rev-vdW-DF2 gives the reaction CH3CCH2* → CH3CCH* + H* on Ni/Si-terminated NiSi(010) (axes b < a < c) (remark: not checked against measurements) a reaction energy (each species adsorbed separately) of -0.19 eV.
PBE0-D3(BJ) on r2SCAN+rVV10 geometries gives the reaction Si-H + H2 → Si-H + H2 of one molecule with one Si-H bond in hydrogenated amorphous silicon carbonitride (SiCN:H) with 21% H (modelled as Si46N32C26H28) (at one 1.47 Å bond picked for a low transition state, with the attacked Si bonded to 1 H, 2 N and 1 C, and the leaving H to 1 Si) (remark: the same calculation in r2SCAN+rVV10 missed its lab check on reaction energies; the glass is a bond-switching model; this glass's gap and easiest reactions may be those of defects; an exchange, so it measures only a rearrangement of the glass) a reaction energy (from the free gas and the empty glass, with the by-product removed to the gas, negative if favourable) of 0.00 eV.